First-principles data

RhSi [Pnma], free-standing 0.61 nm diameter [100] nanowire, 12 atoms per repeat, as Rh6Si6
functional: r²SCAN
remark: this method missed its lab check on elements' work functions; magnetic here, unlike the bulk, perhaps spuriously
work function: 4.65 eV

zinc oxide (ZnO), N at the O position neighboring Ag at the Zn position, charge -1, C3v symmetry, local vibrational mode: the only one, 2-fold degenerate
functional: r²SCAN
remark: its lab check passed, but had no case like this
vibrational frequency in the harmonic approximation: 629 cm^-1
harmonic wavenumber after ¹⁴N → ¹⁵N isotopic substitution at the defect N atom: 612 cm^-1

nickel (Ni) [#225], S diffusing interstitially, FM
functional: PBEsol on rescaled RPBE geometries
remark: not checked against measurements
classical energy barrier to three-dimensional migration (no ZPE): 1.17 eV
activation energy for three-dimensional migration including RPBE zero-point energy: 1.14 eV

2H-tungsten diselenide, W vacancy neighboring O at the Se position, 2H polytype, at the measured lattice, charge -2, C1 but nearly Cs symmetry, local vibrational mode: the 2nd highest of 3, an asymmetric W-O-W stretch
functional: RPBE
remark: the ground state's spin is unsure
ω_harm (72-site cell, 1 k-point): 451 cm^-1

glassy GeO₂, one NH3 molecule, at one cell's bottleneck, in a ring of 11 Ge and 11 O atoms, centred 1.67 Å from the nearest atom of the undisturbed glass, closest contact H to O 2.16 Å
functional: transition-state theory on r2SCAN+rVV10
remark: not checked against measurements; a learned potential made the glass; a lower path may be missing; uncertain by an order of magnitude or more; a real film may be far more permeable
decadic logarithm of the gas permeability coefficient in mol·m⁻¹·s⁻¹·Pa⁻¹ for that cell at infinite dilution and 200 °C: -15.1
decadic logarithm of the gas permeability coefficient in mol·m⁻¹·s⁻¹·Pa⁻¹ for that cell at infinite dilution and 400 °C: -15.0

monoclinic ZrO2 [P21/c], Al on Zr's site next to Al on Zr's site, charge -1, spin 1/2, about C1 symmetry, nucleus: O with 1 Al at 1.92 Å and 1 Zr at 2.22 Å, with the most spin
functional: DD-PBE0 on HSE06 geometries
remark: this charge is never the stable one
a_iso(¹⁷O): -54.1 MHz
uniaxial hyperfine constant b of the oxygen-17 nucleus (A∥ = a + 2b): -114 MHz
¹⁷O quadrupole coupling constant: -12.6 MHz
Voronoi spin population of the atom: 0.749 electrons

amorphous oxide of In and Ga in the atomic ratio 2:1, In atom (bonded to 6 O; 3.53 Å from the defect) at an O vacancy with one H 2.6 Å away (charge -1; as H on metal; the missing O was bonded to 2 In and 1 Ga; the metals nearest to the vacant site are In at 1.4 Å, In at 1.9 Å, Ga at 2.2 Å, In at 3.4 Å and In at 3.4 Å)
functional: LAK on r2SCAN geometries
remark: such values missed their lab check, which had only other elements; a learned potential made the glass; metals trap two of the electrons, and in HSE06 such forms are almost never as stable as charge +1
¹¹⁵In nuclear quadrupole coupling constant (C_Q): -88 MHz

hafnia (HfO₂) [#137], Ir at the Hf position
functional: r2SCAN with HSE06 band edges
zero-phonon line for electron capture in charge state 0: 3.26 eV
lattice reorganization energy λ (e⁻ capture, initial q = 0): 0.91 eV
average phonon energy for electron capture in charge state 0: 71 meV
classical CC-diagram barrier to nonradiative electron trapping by a defect of charge 0: 1.51 eV
FWHM at room temperature of the luminescence from electron capture by a centre of charge 0: 0.64 eV

the reaction Ir(CH2CHCH2)3* → Ir(CH2CHCH2)2(CH2CHCH)* + H* on Ir(111) precovered with 3.1 CH2CHCH2 per nm², 1.61 nm² cell
functional: r2SCAN+rVV10//rev-vdW-DF2
remark: the same calculation in rev-vdW-DF2 missed its lab check on clean surfaces' barriers; the barrier may be far too high, as the path may not begin at the reactant's lowest pose
activation energy (Ea) relative to the adsorbed reactant state: 0.55 eV

the reaction Mo(CH2CHCH2)4* → Mo(CH2CHCH2)3* + CH2CHCH2* on Mo(110) precovered with 9.1 NH per nm², 1.75 nm² cell
functional: rev-vdW-DF2
remark: this method missed its lab check on clean surfaces' barriers; the layer rearranges into a higher form than its reference, and a lower one may exist; the layer has a lower arrangement that the search missed
activation energy (Ea) relative to the adsorbed reactant state: 0.63 eV

Al₂O₃(11̄02) (α phase) with a fluorinated surface of 8.2 terminal and 8.2 bridging F per square nanometre, etch step *AlF + *O + HF(g) + H2O(g) → *AlF-F + *O-H + H2O(g), where F is shared with Al (HF splitting its H-F bond over AlF and O, with H2O as the proton's relay), at a site with one Al that starts bonded to O at 1.83, O at 1.85, O at 1.88, O at 1.94, O at 2.00 and F at 1.93 Å, 1.22 nm² cell
functional: r2SCAN+rVV10
remark: the surface is metastable, as it has a lower form
vacuum-referenced highest occupied eigenvalue of the slab prior to the step: -11.29 eV
lowest unoccupied orbital energy of the initial slab on the absolute vacuum scale: -5.05 eV

amorphous SiO₂ bearing 2.1 trimethylsiloxy groups and 2.1 OH groups per nm², etch step (*O)3Si(OH) + HF(g) + H2O(g) → (*O)2SiF(OH) + *OH + H2O(g) (HF breaking the Si-O back bond, with H2O as the proton's relay), at the Si atom initially coordinated to four O atoms at 1.60, 1.61, 1.62 and 1.65 Å, breaking the 1.61 Å bond, 1.45 nm² supercell
functional: RPBE//r2SCAN+rVV10
remark: r2SCAN+rVV10 missed its lab check on barriers; a higher saddle may lie on the way; a lower path may exist; one patch of a glass that a learned potential made; one site of one small amorphous model
reaction barrier measured from the adsorbed initial state: 1.88 eV
transition state energy ETS referenced to the free reactants: 1.31 eV

solid Hg(SiMe3)2, molecular crystal, space group Ccce, 4 formula units per primitive cell
functional: rev-vdW-DF2
remark: this method missed its lab check on differences between like compounds; this functional's sublimation energies depend on the pseudopotentials
electronic sublimation energy (no vibrational corrections): 93.4 kJ mol⁻¹
subl. enthalpy (298 K): 89.0 kJ mol⁻¹
cohesive energy of the crystal relative to unrelaxed molecules: 94.6 kJ mol⁻¹
conformational energy change from the in-crystal to the relaxed gas-phase geometry: -1.2 kJ mol⁻¹

non-crystalline Ga₂O₃, O atom (bonded to 3 Ga; 3.63 Å from the defect) (the lower in coupling of 2 such) at an O vacancy (charge +2; the missing O was bonded to 3 Ga; nearest metals Ga at 1.7 Å, Ga at 2.1 Å, Ga at 2.8 Å, Ga at 3.1 Å and Ga at 3.6 Å)
functional: HSE06 on r2SCAN geometries
remark: such values missed their lab check; a learned potential made the glass; includes a lasting rearrangement of the glass
¹⁷O quadrupole coupling C_Q (eQV_zz/h): 5.65 MHz

OH-saturated 4H-SiC(0001) surface, one OH per top Si, reaction O-H* + AlMe3 → O-AlMe2* + CH4 (first ligand exchange), 0.98 nm² supercell
functional: transition-state theory on HSE06-D3(BJ)//r2SCAN+rVV10 with a ωB97M-V cluster correction
remark: r2SCAN+rVV10 missed its lab check on barriers; a lower path may exist; on the hexagonally stacked one of this polytype's two terraces
base-10 logarithm of the forward reaction rate (s⁻¹ per vacant site) for the gaseous reactant at 1 Torr and 100 °C: 1.3
base-10 logarithm of the forward reaction rate (s⁻¹ per vacant site) for the gaseous reactant at 1 Torr and 200 °C: 0.7
base-10 logarithm of the forward reaction rate (s⁻¹ per vacant site) for the gaseous reactant at 1 Torr and 300 °C: 0.4
base-10 logarithm of the forward reaction rate (s⁻¹ per vacant site) for the gaseous reactant at 1 Torr and 400 °C: 0.1
base-10 log of the elementary-step rate constant, in s⁻¹, from the adsorbed initial state at 100 °C: 5.0
base-10 log of the elementary-step rate constant, in s⁻¹, from the adsorbed initial state at 200 °C: 6.6

gaseous Mn(acac), name: (acetylacetonato)manganese
functional: ωB97M-V//ωB97X-D3(BJ)
remark: not checked against measurements
AEA: 0.58 eV